K₂CdSiSe₄ in I4̄2m / HSE06 / calculated band gap 3.33 eV
CaTaIr₂Al in I4̄m2, on the lattice of CaZrIr2Al / r2SCAN / calculated band gap 0.00 eV